Q: What does HISS give for an As vacancy near the interface of HfO2 on GaAs(110) (7.1 Å into the GaAs from interface 1, the upper (110) face of GaAs against HfO2, at a site bonded to 4 Ga) (remark: one site in one model; a metastable level in HSE06; the same calculation in HSE06 missed its lab check)?
A: The +3/+2 trap level above the GaAs valence band edge is 0.26 eV, the +1/0 trap level above the GaAs valence band edge is 0.98 eV and the 0/-1 trap level above the GaAs valence band edge is 0.88 eV.

Q: What does TASK give for O interstitial in the interfacial region of Al2O3 on Ga-terminated (001) GaAs (8.1 Å into the GaAs from interface 2, the lower cation-terminated (001) face of GaAs against Al2O3, bonded to 1 As + 1 Ga at charge 0, bonded to 4 Ga at charge -2) (remark: one site in one model; one charge is only metastable; the same calculation in HSE06 missed its lab check)?
A: The 0/-1 trap level above the GaAs valence band edge is 2.17 eV.